compound	space group	case	method	remark	result
bare α-Al2O3(0001)	-	F atom (bonded to C, and to Al of the surface; one of 2 alike) of intact adsorbed hexafluoroacetylacetone (enol), coverage 0.73 per nm²	PBEsol ΔSCF on r2SCAN+rVV10 geometries	not checked against measurements; at best metastable, as a reacted form is lower; a bond of the surface opens	chemical shift ΔEb of the F 1s photoelectron line against C-bonded F (1.35 Å from its heavy-atom neighbour) in hexafluoroacetylacetone vapour -0.69 eV
diamond cubic Si	Fd-3m	Sn on Si's site next to interstitial F, charge -1, atom: F with 1 Si at 1.82 Å, part of the defect	r2SCAN ΔSCF	such values missed their lab check, which had only other elements; one k-point can split like atoms by about 0.3 eV	F 1s binding energy minus that of interstitial fluorine in charge state +1 -4.31 eV; initial-state contribution to the F 1s core-level shift relative to interstitial F in charge state +1 -3.66 eV; final-state contribution to the F 1s core-level shift relative to interstitial F in charge state +1 -0.65 eV
α-cristobalite SiO₂(101) with 4.9 Q³ silanols/nm²	-	F atom (bonded to Ti; accepting an H bond from O; one of 4 alike) of intact adsorbed TiF4, coverage 0.61 per nm²	HSE06 ΔSCF on r2SCAN+rVV10 geometries	not checked against measurements	F 1s binding energy shift relative to F bonded to Ti in gas-phase TiF₄ -1.93 eV
amorphous HfO2 with 6.7 OH per nm²	-	F atom (bonded to 2 Hf of the surface) of reacted F2 (split into 2 × F (on Hf)), coverage 0.84 per nm²	PBEsol ΔSCF on r2SCAN+rVV10 geometries	not checked against measurements; one small patch, and a learned potential made the glass; other products may be lower	chemical shift ΔEb of the fluorine 1s binding energy relative to fluorine bonded to fluorine in F₂ vapour -7.47 eV
clean (001) face of TiSi₂ in the C54 structure	-	F atom (in C4F3; bonded to C; one of 3 alike) of reacted hexafluorobutadiene (split into C4F3 (on Si and Ti) and 3 × F (on Ti)), coverage 0.64 per nm²	PBEsol ΔSCF on r2SCAN+rVV10 geometries	not checked against measurements; the thin slab distorts; the surface is metastable, as it has a lower form; other products may be lower	F 1s binding energy shift relative to F bonded to C in gas-phase C₄F₆ (1.31 Å from its heavy neighbor), with the adsorbate-free surface's work function added -4.69 eV
amorphous InGaZnO4 with 6.9 OH per nm²	-	F atom (in C5HF6O2; bonded to C; one of 6 alike) of reacted hexafluoroacetylacetone (enol) (split into C5HF6O2 (on Ga) and H (on O)), coverage 0.86 per nm²	r2SCAN ΔSCF on r2SCAN+rVV10 geometries	not checked against measurements; one small patch, and a learned potential made the glass; the surface is metastable, as it has a lower form; other products may be lower	chemical shift ΔEb of the F 1s photoelectron line against C-bonded F (1.35 Å from its heavy-atom neighbour) in hexafluoroacetylacetone vapour -0.95 eV; initial-state part of the F 1s shift (relative to F bonded to C in gaseous Hhfac, 1.35 Å from its heavy neighbour) -0.23 eV; final-state (screening) part of the F 1s shift (relative to F bonded to C in gaseous Hhfac, 1.35 Å from its heavy neighbour) -0.72 eV
(111) surface of TiN with a full oxygen overlayer where the next nitrogen layer would lie and hydrogen on every third oxygen atom	-	F atom (bonded to Ti of the surface; one of 2 alike) of reacted XeF2 (split into Xe (with no bond to the surface) and 2 × F (on Ti)), coverage 1.08 per nm²	RPBE ΔSCF on r2SCAN+rVV10 geometries	not checked against measurements; an idealized termination; other products may be lower	F 1s binding energy shift relative to F bonded to Xe in gas-phase XeF₂ (work function of the adsorbate-free surface added) -3.28 eV
bare Ru(0001)	-	F atom (bonded to 2 Ru of the surface) of reacted NF3 (split into N (on Ru) and 3 × F (on Ru)), coverage 0.99 per nm²	PBEsol ΔSCF on r2SCAN+rVV10 geometries	not checked against measurements; other products may be lower	F 1s binding energy shift relative to F bonded to N in gas-phase NF₃ (work function of the adsorbate-free surface added) -6.65 eV
O-covered Ir(111) (0.25 ML, fcc sites, 2×2)	-	F atom (bonded to Ir of the surface) of reacted CF (split into CO (with O from the slab, on Ir) and F (on Ir)), coverage 0.98 per nm²	r2SCAN ΔSCF on r2SCAN+rVV10 geometries	not checked against measurements; other products may be lower	F 1s binding energy shift relative to F bonded to H in gas-phase HF (work function of the adsorbate-free surface added) -6.84 eV; F 1s CLS in the initial-state approximation, relative to F bonded to H in gas-phase HF, after addition of the adsorbate-free slab's work function -0.94 eV; core-hole screening part of the F 1s CLS relative to F bonded to H in an isolated HF molecule, with the pre-adsorption surface work function added to the binding energy -5.90 eV
bare (110)-oriented molybdenum surface	-	F atom (bonded to 3 Mo of the surface) of reacted CF2 (split into CF (on Mo) and F (on Mo)), coverage 0.89 per nm²	r2SCAN ΔSCF on r2SCAN+rVV10 geometries	not checked against measurements; other products may be lower	F 1s binding energy shift relative to F bonded to C in gas-phase CF₂ (work function of the adsorbate-free surface added) -6.21 eV; F 1s CLS in the initial-state approximation, relative to F bonded to C in gas-phase CF₂, after addition of the adsorbate-free slab's work function -1.69 eV; core-hole screening part of the F 1s CLS relative to F bonded to C in an isolated CF₂ molecule, with the pre-adsorption surface work function added to the binding energy -4.52 eV
4H-silicon carbide	-	fluorine–oxygen complex (F_C–Oᵢ), 4H polytype, charge +1, on the C site with 4 Si at 1.89 Å, atom: F with 2 Si at 1.74 to 1.76 Å and 1 O at 2.07 Å, part of the defect	HSE06 ΔSCF on r2SCAN geometries	such values missed their lab check, which had only other elements	F 1s XPS chemical shift vs. F on the C site (q = +1) -0.06 eV
clean (010) face of orthorhombic NiSi (Pnma, shortest axis b)	-	F atom (in F5W; bonded to W; F-W 1.89 Å) of reacted WF6 (split into F5W (on Si) and F (on Si)), coverage 0.89 per nm²	r2SCAN ΔSCF on r2SCAN+rVV10 geometries	not checked against measurements; the thin slab distorts; the surface is metastable, as it has a lower form; other products may be lower	F 1s binding energy shift relative to F bonded to W in gas-phase WF₆ (work function of the adsorbate-free surface added) -3.52 eV; F 1s CLS in the initial-state approximation, relative to F bonded to W in gas-phase WF₆, after addition of the adsorbate-free slab's work function -0.59 eV; core-hole screening part of the F 1s CLS relative to F bonded to W in an isolated WF₆ molecule, with the pre-adsorption surface work function added to the binding energy -2.93 eV